First-principles data

underdense amorphous InGaZnO4 of density 4.75 g/cm³, O atom (bonded to 2 In and 2 Zn; 3.54 Å from the defect) at interstitial H (charge -1; as H on metal; nearest metals Ga at 1.6 Å, In at 2.9 Å, Zn at 2.9 Å, In at 3.1 Å and Zn at 3.1 Å) | r²SCAN (remark: such values missed their lab check; a learned potential made the glass; the structure isn't a minimum in HSE06; usually not the lowest form at this charge; includes a lasting rearrangement of the glass) | C_Q (e²qQ/h) of ¹⁷O: 2.68 MHz | quadrupole asymmetry parameter η: 0.68